Calculated properties

1. La4Ni3O8 [Fmmm], Al substituting for Ni (site 1 of 2), 1 in 6: HSE06 (remark: doubtful: the cells may be in different spin or electronic states, so their differences needn't come from the stated change) substitution energy -5.81 eV
2. TaW3S5Se3 [Pm], neutral S vacancy (site 2 of 5), 24-atom cell: rVV10 density of states within about 0.4 eV of the Fermi level 0.321 states/eV per atom
3. Pd8Zn2As [Immm], neutral Zn-on-Pd antisite (next to 8 Pd and 4 Zn), 33-atom cell: optB88-vdW density of states within about 0.4 eV of the Fermi level 0.412 states/eV per atom
4. MoGeSi [No. 123], Pb_Mo defect (next to 8 Ge and 2 Si), 1 of 8 replaced: r²SCAN density of states within about 0.4 eV of the Fermi level 0.333 states/eV per atom
5. HT-PtTiGe [No. 62], (010) slab, 7.7 Å thick layer: LDA work function 4.79 eV
6. Al₁₀Cu₂Mo₃W [No. 65], W_Mo⁰ defect (next to 12 Al), 32-atom supercell, referenced to the pure elements: optB88-vdW (remark: doubtful: it includes the strain energy of another functional's geometry) defect formation energy 0.52 eV
7. BeCN₂, (100) thin film, film thickness ~9 Å, plane indexed on the ordered lattice, Ge replacing the outermost C atoms: r²SCAN electron affinity 4.19 eV
8. PtCo2Rh3Al6 [Cmmm]: HSE06 computed band gap 0.00 eV
9. Sr₅N₂S₂ [No. 12], (010) slab, 4.9 Å thick layer: LDA ionization energy 2.77 eV
10. PdScP [No. 157]: rMS-RPBEl (remark: doubtful: the average over energy may be far from the value at the Fermi level itself, and can even change the other way) density of states within about 0.4 eV of the Fermi level 0.222 states/eV per atom
11. Nb4Pt5Ge5 [P1], neutral Ge vacancy (4-fold site), 28-atom cell, from the pure elements: HSE06 (remark: doubtful: it includes the strain energy of another functional's geometry) defect formation energy 4.62 eV
12. Mo₃W₄Ta₄ [No. 12]: LDA (remark: doubtful: it includes the strain energy of another functional's geometry) energy of formation -0.09 eV/atom
13. SnRuMnTi [No. 216], (110) slab, 6.5 Å thick layer: LDA density of states within about 0.2 eV of the Fermi level 0.915 states/eV per atom, spin polarisation near the Fermi level -46.12 %, largest spin moment on one atom 3.024 μB
14. Ga₆N₅P [No. 146]: PET-OMat-S+D3(BJ) (machine-learned potential) shear modulus (Hill average) 91.72 GPa, Young's modulus (Hill average) 227.6 GPa, elastic constant C11 282.8 GPa, elastic constant C12 95.49 GPa, elastic constant C13 62.26 GPa, elastic constant C33 311.9 GPa
15. In₂PSb [No. 8]: r²SCAN computed smallest direct gap 0.179 eV
16. GaNiHf [No. 189], (101̄0) slab, 17.6 Å thick layer: r²SCAN mean distance to the nearest neighbour 2.538 Å, distance between the film's outermost nuclei 16.29 Å, shortest distance between two atoms 2.443 Å
17. Ti₃S₅Te [No. 156], Sb_Te defect, 1 of 4 replaced: HSE06+D3(BJ) density of states within about 0.4 eV of the Fermi level 0.222 states/eV per atom
18. LaRu2Ga3 [P6/mmm], neutral La vacancy, 36-atom cell: TM density of states within about 0.4 eV of the Fermi level 0.787 states/eV per atom
19. La₁₂AlLu₂YO₄ [No. 25]: r²SCAN+D3(BJ) energy of formation -1.29 eV/atom
20. Y3RuAu2 [P4/mmm], (110) surface, 9.8 Å film: GGA-PBEsol surface energy 1.24 J/m2
21. CoNb₂ [No. 140], (101) slab, 9.6 Å thick layer: MS-B86bl (remark: doubtful: it includes the strain energy of another functional's geometry) surface energy 2.72 J/m2
22. CaTaAs2 [R-3m], P substituting for As, 1 in 14: r²SCAN lattice constant a 3.780 Å, lattice constant c 20.36 Å, mean distance from the doped site to its 6 nearest neighbours 2.676 Å, change in volume per atom -0.502 %
23. Ge3Si [I-42d], (110) surface, 15.9 Å film, hydrogen-capped: GGA-PBEsol ionization energy 4.30 eV
24. La₂PoH₄ [No. 166], V_H⁰ defect (10-fold site), 49-atom supercell, referenced to the pure elements: r²SCAN defect formation energy 1.16 eV
25. SrNiIn4 [Cmcm], (110) surface, 12.9 Å film: SOGGA work function 3.43 eV
26. Co₆Ir₆MoNb₃ [No. 44]: r²SCAN mean distance from Nb to its 12 nearest neighbours 2.698 Å
27. trigonal silver fulminate (AgNCO), Zn_Ag defect, 1 of 6 replaced: r²SCAN+D4 computed widest gap near the Fermi level 1.526 eV, computed gap between filled and empty levels 0.000 eV
28. InKF₃ [No. 148]: r²SCAN elastic constant C44 6.21 GPa, Poisson's ratio (Hill average) 0.390, longitudinal speed of sound in a polycrystal 3.481 km/s, transverse speed of sound in a polycrystal 1.481 km/s, elastic Debye temperature 188.6 K
29. W₇Ta [No. 115], Nb_Ta defect, 1 of 4 replaced: r²SCAN density of states within about 0.4 eV of the Fermi level 0.478 states/eV per atom
30. Ni₅Pt₂ [No. 12], (100) slab, 7.9 Å thick layer: PBEsol+DMFT largest lasting moment of a d shell in the paramagnet 0.738 μB, largest instantaneous moment of a d shell 1.064 μB, mass enhancement of the quasiparticles 2.724
31. rock-salt ScS, Se_S defect, 6.25% Se substitution: GGA-PBEsol density of states within about 0.4 eV of the Fermi level 0.531 states/eV per atom
32. PdRh₂Si₂ [No. 127]: r²SCAN energy of formation -0.75 eV/atom